DFT results

[PET-OMAD-S (machine-learned potential)] In2TeSe (Ima2) (remark: doubtful: the cell and its end members may not have kept one structure): mixing energy relative to InTe and InSe in the I4/mcm structure = 9.901 meV per atom